Computed values

C-decorated (11-24) grain boundary of Ru (interstitial site no. 1) by r²SCAN → GB segregation energy E<sub>seg</sub> per defect -1.53 eV, γ<sub>GB</sub> 1.18 J m-2, GB expansion e<sub>GB</sub> 0.467 angstrom, specific resistance AR 0.6282 fΩ m²
vacancy-containing (10-14) GB in Ru (tight site vacant) by r²SCAN → GB segregation energy E<sub>seg</sub> per defect -2.17 eV, γ<sub>GB</sub> 2.19 J m-2, GB expansion e<sub>GB</sub> 0.288 angstrom, specific resistance AR 0.6218 fΩ m²
Σ = 13 (510) CSL boundary in copper (second configuration) containing an impurity atom of sulfur in interstice 2 by PET-MAD (a learned potential) → GB segregation energy E<sub>seg</sub> per defect -0.923 eV, γ<sub>GB</sub> 0.584 J m-2, GB expansion e<sub>GB</sub> 0.643 angstrom
a (20-23) grain boundary in Ru, second form, with S in hole 1 by PET-MAD (a learned potential) → GB segregation energy E<sub>seg</sub> per defect -1.52 eV, γ<sub>GB</sub> 0.839 J m-2, GB expansion e<sub>GB</sub> 0.483 angstrom